ωB97M-V//ωB97X-D3(BJ) gives gaseous IrMeCl3⁻ (anion of: trichloro(methyl)iridium) (remark: a ground state's spin is unsure) a spin degeneracy of the electronic ground state of 1.
ωB97M-V//ωB97X-D3(BJ) gives gaseous Ti(C5Me5)(OMe)2⁻ (anion of: dimethoxo(pentamethylcyclopentadienyl)titanium) (remark: a ground state's spin is unsure; more diffuse functions might bind the anion more; the ion is at best metastable) a spin degeneracy of the electronic ground state of 1.
ωB97M-V//ωB97X-D3(BJ) predicts that gaseous TaClBr2⁺ (cation of: dibromochlorotantalum) has a spin degeneracy of the electronic ground state of 2.
ωB97M-V//ωB97X-D3(BJ) gives gaseous GaMeI⁻ (anion of: iodo(methyl)gallium) a spin degeneracy of the electronic ground state of 1.
ωB97M-V//PBE0-D3(BJ) gives gaseous Ru(CO)4(PMe3) a ground-spin-state multiplicity of 1.
ωB97M-V//PBE0-D3(BJ) predicts that gaseous In(acac) (acac: acetylacetonato) has a ground-spin-state multiplicity of 1.
ωB97M-V//ωB97X-D3(BJ) gives gaseous NI⁻ (in loosely held pieces, anion of: nitrogen monoiodide) a spin degeneracy of the electronic ground state of 4.
ωB97M-V//ωB97X-D3(BJ) predicts that gaseous W(CO)5(OH2)⁻ (in loosely held pieces, anion of: aquapentacarbonyltungsten) has a spin degeneracy of the electronic ground state of 2.
ωB97M-V//ωB97X-D3(BJ) predicts that gaseous Al(NEt2) (name: (diethylamido)aluminium) has a spin degeneracy of the electronic ground state of 1.
ωB97M-V//ωB97X-D3(BJ) gives gaseous GeMe(OMe) (name: methoxo(methyl)germanium) a spin degeneracy of the electronic ground state of 1.
ωB97M-V//ωB97X-D3(BJ) predicts that gaseous CoCl (name: cobalt monochloride) has a spin degeneracy of the electronic ground state of 3.
ωB97M-V//PBE0-D3(BJ) predicts that gaseous Fe(C6H6)(dmbd) (dmbd: 2,3-dimethylbutadiene) has a ground-spin-state multiplicity of 1.
ωB97M-V//ωB97X-D3(BJ) predicts that gaseous FeCpMe(CO)⁺ (cation of: carbonyl(cyclopentadienyl)(methyl)iron) (remark: a ground state's spin is unsure) has a spin degeneracy of the electronic ground state of 4.
ωB97M-V//ωB97X-D3(BJ) predicts that gaseous RuBr3⁺ (cation of: ruthenium tribromide) (remark: a ground state's spin is unsure) has a spin degeneracy of the electronic ground state of 3.
ωB97M-V//PBE0-D3(BJ) predicts that gaseous TiBr has a ground-spin-state multiplicity of 4.
ωB97M-V//ωB97X-D3(BJ) predicts that gaseous CrCl⁻ (anion of: chromium monochloride) (remark: a ground state's spin is unsure) has a spin degeneracy of the electronic ground state of 7.
ωB97M-V//ωB97X-D3(BJ) predicts that gaseous Rh(EtCp)2⁻ (anion of: bis(ethylcyclopentadienyl)rhodium) (remark: a ground state's spin is unsure) has a spin degeneracy of the electronic ground state of 3.
ωB97M-V//ωB97X-D3(BJ) predicts that gaseous ZrCl(NH2)2⁺ (cation of: diamidochlorozirconium) has a spin degeneracy of the electronic ground state of 1.
ωB97M-V//ωB97X-D3(BJ) predicts that gaseous Cr(PF3)3⁺ (cation of: tris(trifluorophosphine)chromium) has a spin degeneracy of the electronic ground state of 6.
ωB97M-V//ωB97X-D3(BJ) gives gaseous Mo(OH)3⁻ (anion of: trihydroxomolybdenum) a spin degeneracy of the electronic ground state of 3.
ωB97M-V//PBE0-D3(BJ) predicts that gaseous PtBr (remark: spin-orbit coupling is treated only roughly; the program warned about an electronic state) has a ground-spin-state multiplicity of 2.
ωB97M-V//ωB97X-D3(BJ) gives gaseous RhCp(NCMe)⁻ (anion of: (acetonitrile)(cyclopentadienyl)rhodium) (remark: spin-contaminated) a spin degeneracy of the electronic ground state of 2.
ωB97M-V//ωB97X-D3(BJ) predicts that gaseous RhF(NH2)⁺ (cation of: amidofluororhodium) (remark: a ground state's spin is unsure) has a spin degeneracy of the electronic ground state of 3.
ωB97M-V//ωB97X-D3(BJ) predicts that gaseous RhH2Cl (name: chlorodihydridorhodium) (remark: a species has a lower, rearranged form) has a spin degeneracy of the electronic ground state of 1.
ωB97M-V//ωB97X-D3(BJ) gives gaseous Mo(CH3)F4 a ground-state spin degeneracy 2S+1 of 2.
ωB97M-V//ωB97X-D3(BJ) gives gaseous MoCl5(AsH3)⁻ (anion of: (arsine)pentachloromolybdenum) a spin degeneracy of the electronic ground state of 3.
ωB97M-V//ωB97X-D3(BJ) predicts that gaseous SnEtCl2⁺ (cation of: dichloro(ethyl)tin) has a spin degeneracy of the electronic ground state of 1.
ωB97M-V//PBE0-D3(BJ) predicts that gaseous ReBr3 has a ground-spin-state multiplicity of 5.
ωB97M-V//ωB97X-D3(BJ) gives gaseous Rh(acac)(CO) (acac: acetylacetonate) a ground-state spin degeneracy 2S+1 of 1.
ωB97M-V//ωB97X-D3(BJ) gives gaseous Mo(EtCp)H2⁺ (rearranged, cation of: (ethylcyclopentadienyl)dihydridomolybdenum) a spin degeneracy of the electronic ground state of 3.
ωB97M-V//PBE0-D3(BJ) gives gaseous Sn(dmap)2 (dmap: 1-dimethylamino-2-propoxo) a ground-spin-state multiplicity of 1.
ωB97M-V//PBE0-D3(BJ) gives gaseous SnCl2 a ground-spin-state multiplicity of 1.